Calculated properties

Formula	System	Method	Remark	Result
TiN(100) (clean surface)	C atom (in C3H8N; bonded to 3 H and C) of the adsorbed product of the step Zr(NEtMe)4 → Zr(NEtMe)3* + NEtMe*, coverage 0.86 per nm²	r2SCAN ΔSCF on r2SCAN+rVV10 geometries	not checked against measurements; the product may have lower forms	initial-state part of the C 1s shift (relative to C bonded to 3 H and C in gaseous Zr(NEtMe)4, after adding the adsorbate-free surface's work function) 0.28 eV
wurtzite gallium nitride	V_Ga–S_N center, net spin 2 μB at charge 0 and 1 μB at charge -1	HISS	such values missed their lab check	luminescence band width at 0 K for capture of an electron by the defect with charge 0 0.45 eV; PL band width W(0 K) for hole capture by the -1 state 0.44 eV
amorphous InGaZnO₄ with 6.9 OH/nm²	band of the rock of CH3 bonded to N (the 3rd highest in wavenumber of 4 such; one mode per cell) at the reacting site before the step O-H* + O-SiMe2(NMe2)* → (O)2SiMe2* + HNMe2 (earlier: SiMe2(NMe2)2 binds at O-H and loses NMe2 as HNMe2), 1.2 nm² cell	PBEsol	not checked against measurements; one small patch, and a learned potential made the glass; rough, from few k-points	IR band intensity per simulation cell (sum over both field directions parallel to the surface) 4.1 km/mol
CH₃* on Al-terminated θ-CuAl₂(001) with 2.2 dmap/nm²	1.83 nm² cell, dmap: 1-dimethylamino-2-propoxide	rev-vdW-DF2	the surface itself rearranges	shortest C–Al bond length between adsorbate and surface 2.04 Å; C-H bond length of the adsorbed species 1.10 Å